Computed values

monoclinic ZrSc2Rb2S6 (#12) was studied in r²SCAN+rVV10 shifted to the HSE06 gap, where its index of refraction at 589 nm for light polarized perpendicular to the ab-plane equals 2.30, its refractive index at 589 nm for light polarized along a equals 2.58 and its real part of the refractive index for E ∥ b at 589 nm equals 2.58.
Within r²SCAN shifted to the HSE06 gap+SOC, CeThN2Te (I4mm) is found to have a theoretical offset of the absorption onset above the band gap of 0.15 eV, a threshold energy for direct absorption of 10 per micrometer of 1.87 eV, a direct absorption coefficient at 589 nm of 17 per μm and a η_max of an ideal 0.5 μm thick solar cell (direct transitions only) of 28.2 %.